crystal & theory & remark & thermochemical threshold energy at 0 K [eV] \\
\hline
electron-impact ion-pair formation from gas-phase IrFCl3 giving IrCl3⁺ and F⁻ & ωB97M-V//ωB97X-D3(BJ) & not checked against measurements; a ground state's spin is unsure & 9.30 \\
neutral loss of AsH$_3$ on electron ionization of gaseous TaF$_5$(AsH$_3$) (products: TaF$_5$⁺ + AsH$_3$ + 2 e⁻) & r2SCAN-D4//ωB97X-D3(BJ) & not checked against measurements & 13.74 \\
the gas-phase dissociative electron attachment e⁻ + HfI2 → HfI⁻ + I & B2GP-PLYP-D3(BJ)//ωB97X-D3(BJ) & not checked against measurements; includes a large, rough spin-orbit shift & 3.11 \\
SF$_2$Br + F⁺ + 2e⁻ channel in the electron ionization of gas-phase SF$_3$Br & B2GP-PLYP-D3(BJ)//ωB97X-D3(BJ) & not checked against measurements & 20.96 \\
gas-phase dissociative electron attachment e⁻ + TaCl3(NMe2) → TaCl2(NMe2) + Cl⁻ & ωB97M-V//ωB97X-D3(BJ) & not checked against measurements; a ground state's spin is unsure; spin-contaminated & 0.97 \\
gas-phase AsH$_3$⁺ formation via e⁻ + BH$_2$(AsH$_3$) → BH$_2$ + AsH$_3$⁺ + 2e⁻ & B2GP-PLYP-D3(BJ)//ωB97X-D3(BJ) & not checked against measurements; the neutral has a lower form & 10.67 \\
gas-phase dissociative ionization e⁻ + AsH(tBu) → AsH + tBu⁺ + 2 e⁻ & r2SCAN-D4//ωB97X-D3(BJ) & not checked against measurements & 8.80 \\
gas-phase ion-pair formation e⁻ + ZnCl2(OMe2) → ZnCl2⁻ + Me2O⁺ + e⁻ & B2GP-PLYP-D3(BJ)//ωB97X-D3(BJ) & not checked against measurements & 9.51 \\
Ca(O$_2$CH)⁻ formation through loss of neutral O$_2$CH in DEA to gaseous Ca(O$_2$CH)$_2$ & r2SCAN-D4//ωB97X-D3(BJ) & not checked against measurements & 4.84 \\
gas-phase dissociative electron attachment e⁻ + ZrCp2Me2 → ZrCp2Me + CH3⁻ & B2GP-PLYP-D3(BJ)//ωB97X-D3(BJ) & not checked against measurements & 2.68 \\
dissociative electron attachment to gas-phase Zr(O)H yielding O⁻ and ZrH & PBE0-D3(BJ)//ωB97X-D3(BJ) & not checked against measurements; a ground state's spin is unsure & 6.34 \\
dissociative electron capture by gaseous VO$_2$F to give VOF⁻ and atomic oxygen & CCSD(T)//ωB97X-D3(BJ) & not checked against measurements; some of this molecule's thresholds have a large triples correction & 4.32 \\